At the G0W0@ωB97X-D3(BJ)//ωB97X-D3(BJ) level, gaseous Al(dmae) (name: (2-dimethylaminoethoxo)aluminium) (remark: not checked against measurements) shows an E_B of occupied level 8 (numbered from the HOMO, degenerate levels grouped) of 14.7 eV, an E_B of occupied level 9 (numbered from the HOMO, degenerate levels grouped) of 14.8 eV, an E_B of occupied level 10 (numbered from the HOMO, degenerate levels grouped) of 15.6 eV, an E_B of occupied level 11 (numbered from the HOMO, degenerate levels grouped) of 16.6 eV, an E_B of occupied level 12 (numbered from the HOMO, degenerate levels grouped) of 17.2 eV and an E_B of occupied level 13 (numbered from the HOMO, degenerate levels grouped) of 19.7 eV.

According to G0W0@ωB97X-D3(BJ)//ωB97X-D3(BJ), gaseous AlF3(CO) (name: carbonyltrifluoroaluminium) (remark: not checked against measurements) has an E_B of occupied level 8 (numbered from the HOMO, degenerate levels grouped) of 36.3 eV and an E_B of occupied level 9 (numbered from the HOMO, degenerate levels grouped) of 38.0 eV.

At the G0W0@ωB97X-D3(BJ)//ωB97X-D3(BJ) level, gaseous InCl3 (name: indium trichloride) (remark: not checked against measurements) shows an E_B of occupied level 8 (numbered from the HOMO, degenerate levels grouped) of 26.7 eV and an E_B of occupied level 9 (numbered from the HOMO, degenerate levels grouped) of 26.9 eV.

According to G0W0@ωB97X-D3(BJ)//ωB97X-D3(BJ), gaseous TeH(NCO) (name: hydrido(isocyanato)tellurium) (remark: not checked against measurements) has an E_B of occupied level 8 (numbered from the HOMO, degenerate levels grouped) of 17.5 eV, an E_B of occupied level 9 (numbered from the HOMO, degenerate levels grouped) of 21.5 eV, an E_B of occupied level 10 (numbered from the HOMO, degenerate levels grouped) of 29.0 eV and an E_B of occupied level 11 (numbered from the HOMO, degenerate levels grouped) of 33.8 eV.

At the G0W0@ωB97X-D3(BJ)//ωB97X-D3(BJ) level, gaseous TeH(NMe2) (name: (dimethylamido)hydridotellurium) (remark: not checked against measurements) shows an E_B of occupied level 8 (numbered from the HOMO, degenerate levels grouped) of 15.8 eV, an E_B of occupied level 9 (numbered from the HOMO, degenerate levels grouped) of 19.0 eV, an E_B of occupied level 10 (numbered from the HOMO, degenerate levels grouped) of 21.1 eV, an E_B of occupied level 11 (numbered from the HOMO, degenerate levels grouped) of 23.1 eV and an E_B of occupied level 12 (numbered from the HOMO, degenerate levels grouped) of 27.9 eV.

At the G0W0@ωB97X-D3(BJ)//ωB97X-D3(BJ) level, gaseous ZnMe(SMe) (name: (methanethiolato)(methyl)zinc) (remark: not checked against measurements) shows an E_B of occupied level 8 (numbered from the HOMO, degenerate levels grouped) of 16.8 eV, an E_B of occupied level 9 (numbered from the HOMO, degenerate levels grouped) of 17.1 eV, an E_B of occupied level 10 (numbered from the HOMO, degenerate levels grouped) of 20.0 eV, an E_B of occupied level 11 (numbered from the HOMO, degenerate levels grouped) of 22.1 eV and an E_B of occupied level 12 (numbered from the HOMO, degenerate levels grouped) of 23.8 eV.

At the G0W0@ωB97X-D3(BJ)//ωB97X-D3(BJ) level, gaseous C2H3Cl (name: chloroethylene) (remark: not checked against measurements) shows an E_B of occupied level 8 (numbered from the HOMO, degenerate levels grouped) of 24.1 eV and an E_B of occupied level 9 (numbered from the HOMO, degenerate levels grouped) of 27.1 eV.